Q: What does r2SCAN on r2SCAN+rVV10 geometries give for an unsupported 6-cation-layer Hf0.5Zr0.5O2 (110) slab cleaved from the tetragonal P42/nmc phase (indexed on a 3.6 × 3.6 × 5.2 Å cell, Hf and Zr in alternate planes, with 2 × (O replaced by NH) on each face per 26 Å² cell) (remark: not checked against measurements; it may have no barrier to the lower form; sensitive to the arrangement of H; only metastable)?
A: The abs(E_vac(top face) − E_vac(bottom face)) is 0.01 eV.

Task: estimate the rev-vdW-DF2 result for Rh(CH3C(O)CHC(CH2)O)(CO)2 adsorbed on Rh(111).
Answer: longest Rh–C bond in the adsorbed species 2.03 angstrom

Q: What does PBEsol on r2SCAN geometries give for migration of the Cu interstitial in Zr [P63/mmc] (remark: not checked against measurements; a lower path may be missing; activation energies built on it missed their lab check)?
A: The Em (3D) is 0.21 eV.

Task: estimate the r2SCAN meta-GGA result for polar orthorhombic (Pca21) Hf0.5Zr0.5O2 with Ca on 3.12% of the cation sites and compensating vacancies on 1.56% of the O sites (clamped to the polar phase's (111) plane at -2% biaxial strain, in its own lowest orientation, one quasi-random Zr16Hf15CaO63 cell) (remark: not checked against measurements).
Answer: shortest pseudocubic lattice parameter 5.026 angstrom, intermediate pseudocubic lattice parameter 5.069 angstrom and largest pseudocubic lattice parameter 5.221 angstrom

Task: estimate the rev-vdW-DF2 result for the reaction Ru(C2H5)Cp(CO)2* + O* → Ru(CH3CH)Cp(CO)2* + OH* on Ru(10-11).
Answer: length of the breaking C-H bond in the transition state 1.45 angstrom, dTS(H-O), forming bond 1.33 angstrom, modulus of the imaginary harmonic frequency of the transition structure on a rigid slab 1499 1/cm, transition-state net Bader charge of the adsorbate -1.66 e and ZPE correction to the forward barrier -0.13 eV

Task: estimate the r2SCAN with a full core hole result for an O atom (neighbours Zn at 1.88 Å (which has 4 O), Zn at 1.91 Å (4 O), Zn at 1.96 Å (4 O)) in amorphous In-Zn oxide (In:Zn = 1:3) (defect-free, quenched sample 1, 1 eV broadening, energy scale calibrated to ZnO's measured peak) (remark: not checked against measurements; a learned potential made the glass).
Answer: O K-edge XANES peak height (absolute cross section, peak 1 of 2) 1.04 Mb and maximum cross-section σ_max of O K-edge absorption peak 2 of 2 0.68 Mb

Task: estimate the RPBE//rev-vdW-DF2 result for acac adsorbed on Co/Si-terminated CoSi2(110) (acac: acetylacetonate) (remark: the same calculation in rev-vdW-DF2 missed its lab check).
Answer: formation energy E_f with respect to gaseous CH4, H2O and H2 5.87 eV

Q: What does r2SCAN+rVV10 give for pseudomorphic V on fcc Co(110) (1 monolayer)?
A: The electron work function is 3.99 eV, the d_min(first layer–Co_sub) is 2.46 angstrom, the mean Bader charge per first-layer atom is 0.62 e, the unsigned Hirshfeld spin moment per atom in the outermost layer is 1.92 Bohr magnetons and the first moment of the top layer's d-projected DOS relative to EF is 0.32 eV.

Q: What does LAK on r2SCAN geometries give for a Zn atom (bonded to 4 O and 1 H; to 4 O without the defect; 1.81 Å from the defect) at interstitial H (charge -1; as H on metal; nearest metals Zn at 1.7 Å, Zn at 1.8 Å, In at 3.1 Å, In at 3.4 Å and Zn at 3.7 Å) in InGaZnO4 in a low-density amorphous state at 5.24 g/cm³ (remark: such values missed their lab check; a learned potential made the glass; the structure isn't a minimum in HSE06; usually not the lowest form at this charge; includes a lasting rearrangement of the glass)?
A: The ⁶⁷Zn quadrupole coupling C_Q (eQV_zz/h) is -15.8 MHz.

Q: What does PBEsol + Boltzmann transport with a constant mean free path give for SrPd5 [P6/mmm] (r2SCAN structure) (remark: not checked against measurements)?
A: The [ρ(B) − ρ(0)]/ρ(0) (orbital, B ⊥ J, mean of three axes, Bλ = 100 T nm) is 2.2 %, the [ρ(B) − ρ(0)]/ρ(0) (orbital, B ⊥ J, mean of three axes, Bλ = 1000 T nm) is 47 %, the orbital Δρ/ρ (B ∥ I, three-axis average, Bℓ = 100 T nm) is 1.1 % and the orbital Δρ/ρ (B ∥ I, three-axis average, Bℓ = 1000 T nm) is 18 %.

Q: What does PBE0-D3(BJ)//ωB97X-D3(BJ) give for ion-pair production in the gas phase (e + TiI4 → TiI3⁺ + I⁻ + e) (remark: not checked against measurements)?
A: The thermochemical threshold Eth(0 K) is 7.76 eV.

Q: What does RPBE//r2SCAN+rVV10 give for the reaction H* + H* → H2(g) (recombinative desorption) at neighbouring atoms of two dimers in one row (Ge-H and Ge-H) on otherwise clean Ge(001)-2×1 with one Sb atom as the first atom's dimer partner (2.56 nm² cell) (remark: r2SCAN+rVV10 missed its lab check on barriers)?
A: The forward reaction barrier, Ea,fwd is 1.39 eV and the energy barrier of the reverse surface reaction, from adsorbed products is 0.61 eV.

Q: What does transition-state theory on r2SCAN+rVV10 give for the reaction Ti(NMe2)4 → Ti(NMe2)3* + NMe2* (Ti(NMe2)4 = tetrakis(dimethylamido)titanium) on bare Cu(111) (0.88 nm² cell, gas at 10 Pa) (remark: this method missed its lab check on sticking probabilities; crowded by its periodic images)?
A: The log10(A / s⁻¹) for the reaction from the adsorbed state at 250 °C is 12.2 and the base-10 logarithm of the unimolecular rate constant from the adsorbed state in s⁻¹ at 250 °C is 5.9.

Q: What does HSE06-D3(BJ)//r2SCAN+rVV10 give for the etch step (*Ge)2(*SiH)GeH + NF2(g) → (*Ge)2(*SiH)Ge• + NHF2(g) (NF2• taking H) on hydrogen-passivated Si0.5Ge0.5(100)-2×1 surface with a single H bonded to every dimer atom (1.22 nm² cell) (remark: its k-points omit Γ, so the gap may be too wide; one random arrangement of the alloy)?
A: The E_LUMO − E_vac of the slab (after the step, any gaseous product desorbed) is -3.91 eV.

Q: What does HSE06 on r2SCAN+rVV10 geometries give for an unsupported 8-cation-layer HfO2 (100) slab cleaved from the tetragonal P42/nmc phase (indexed on a 3.6 × 3.6 × 5.2 Å cell, with 1 × (O replaced by 2 F) on each face per 37 Å² cell) (remark: not checked against measurements; it may have no barrier to the lower form; only metastable)?
A: The surface energy (mean of both faces, relative to the crystal and free HF and H2O at 0 K) is 0.3 J/m², the E − E_ref (ref.: bulk monoclinic P21/c with isolated HF and H2O at 0 K) is 234.8 meV per cation and the abs(E_vac(top face) − E_vac(bottom face)) is 0.66 eV.

Task: estimate the r2SCAN+rVV10 result for Pbcn-HfO2 containing 6.25 at.% Nb (cation basis) and 3.12 at.% N (anion basis) (stress-free, one quasi-random Hf30Nb2O62N2 cell) (remark: not checked against measurements).
Answer: shortest pseudocubic lattice parameter 4.895 angstrom, intermediate pseudocubic lattice parameter 5.195 angstrom and largest pseudocubic lattice parameter 5.715 angstrom

Q: What does HSE06 ΔSCF on r2SCAN+rVV10 geometries give for a C atom (in C6H17HfN2O2; bonded to 3 H and N; one of 2 alike) of the adsorbed product of the step O-Hf(NEtMe)3* + H2O2 → O-Hf(NEtMe)2(OOH)* + HNEtMe (earlier: Hf(NEtMe)4 binds at O-H and loses NEtMe as HNEtMe) on α-cristobalite SiO2(101) with 4.9 single silanols per nm² (coverage 0.61 per nm²) (remark: its lab check passed, but had no case like this; the product may have lower forms)?
A: The C 1s core-level binding energy (CLBE, from the surface's pre-adsorption vacuum level, aligned to one measured peak) is 290.64 eV.

Q: What does HISS give for V_O–H complex near the a-Al2O3/a-InGaZn4O7 interface (0.1 Å into the amorphous Al2O3 from interface 1) (remark: one site in one model; not checked against measurements)?
A: The detachment energy of hydrogen as a free atom, with the charge state staying at +1 is 3.61 eV and the energy released on binding a free H atom, with the Fermi level at the conduction-band minimum of amorphous InGaZn4O7 is 3.07 eV.

Q: What does optB88-vdW//rev-vdW-DF2 give for the reaction MoO2Cl2(g) + 5 SiH3Cl(g) → MoSi2(s) + SiCl2(g) + 2 SiO(g) + 5 H2(g) + 5 HCl(g) (remark: this method missed its lab check, putting depositions too far uphill)?
A: The electronic reaction energy ΔEr is 5.60 eV, the Gibbs reaction energy at 200 °C, all gases at 1 bar each is 1.29 eV, the Gibbs reaction energy at 300 °C, all gases at 1 bar each is 0.46 eV and the Gibbs reaction energy at 400 °C, all gases at 1 bar each is -0.37 eV.

Q: What does r2SCAN meta-GGA give for V_O–C_O in alpha-Al2O3 (charge 0, C1 symmetry, atom: the defect's C, with 4 Al as neighbours)?
A: The single-atom spring constant k_max along the stiffest direction with all other atoms clamped is 42.6 eV/Å², the middle eigenvalue of the on-site force-constant matrix with all other atoms held fixed is 27.1 eV/Å² and the on-site force constant along the softest direction (all other atoms fixed) is 13.2 eV/Å².

Q: What does rev-vdW-DF2 on r2SCAN+rVV10 geometries give for isolated Co atom on suspended pristine single-layer h-BN (remark: the same calculation in r2SCAN+rVV10 missed its lab check)?
A: The binding energy at the most stable site, relative to the free atom (positive = bound) is 0.56 eV and the energy at the penetration transition state, referenced to the free atom is 4.08 eV.

Q: What does r2SCAN-D4/SMD//B3LYP-D4 with 12 explicit outer waters give for the dissociation of [MoO2(C2O4)(OH)(H2O)]⁻ into [MoO3(C2O4)(H2O)]²⁻ and H⁺ in water (ligand, in any protonation state: oxalate) (remark: the same calculation in ωB97M-V/SMD missed its lab check; the method's mean absolute error on like measurements is 2.6 log units)?
A: The acid ionization constant (pK_a) at 25 °C is 1.0.

Task: estimate the r2SCAN meta-GGA result for an O atom (bonded to 3 Ga; 3.02 Å from the defect) at an O vacancy holding one H (charge +1; as H on metal; the missing O was bonded to 1 In and 2 Ga; nearest metals Ga at 1.9 Å, Ga at 2.0 Å, In at 2.3 Å, In at 3.3 Å and Ga at 3.5 Å) in amorphous ternary oxide containing indium and gallium in a mole ratio of 1 to 2 (remark: such values missed their lab check; a learned potential made the glass).
Answer: ¹⁷O quadrupolar coupling constant C_Q 6.32 MHz and quadrupolar asymmetry 0.20

Q: What does r2SCAN meta-GGA give for Ir-site Re at the energy barrier top for 1/6[11-2] shear on (111) in Ir [Fm-3m] (remark: not checked against measurements)?
A: The ΔE_seg (site adjacent to the fault plane, nearest position, negative = segregation favored) is 0.100 eV, the ΔE_seg (most favorable site near the fault, negative = segregation favored) is -0.131 eV and the Δγ per 1% of sites (dilute random solution estimate) is -1.2 mJ/m².